Calculations on ordered CdS0.2Se0.2Te0.6 [#160] (under uniaxial strain of -0.8% in the [0001] direction) with HSE06 yield a computed VBM–CBM gap of 1.02 eV. Calculations on SrO2 [#15] ((001) in-plane biaxial strain of -2.25%, no out-of-plane cell relaxation) with PBEsol yield an E(ε) − E(0) of 10.20 meV atom⁻¹ and a ⟨σ_∥⟩ (tension positive) of -4.713 GPa. With PET-OMAD-S (machine-learned potential), we obtain for ordered In0.25Ga0.25Al0.5P [#111] (under uniaxial strain of +2.4% in the [001] direction) a lowest ω_opt(Γ) (< 0 if imaginary) of 68.38 cm⁻¹. With BLYP, we obtain for Y4RuNi [I422] a mean density of states in a window of roughly ±0.4 eV centred on E_F of 1.169 states/eV per atom.